With r2SCAN, we obtain for a (001)-cut slab of Pt₅Ni₄ (≈8-Å-thick layer, film plane {210} in the underlying cubic frame, outermost Ni exchanged for Au) (remark: doubtful) a work function Φ of 5.07 eV.